{"formula": "Ag2Au6InSb", "sg": "C2, monoclinic", "xc": "PBEsol", "mean Sb–neighbor distance (12 nearest neighbors) [Å]": 2.964, "mean In–neighbor distance (12 nearest neighbors) [Å]": 2.939}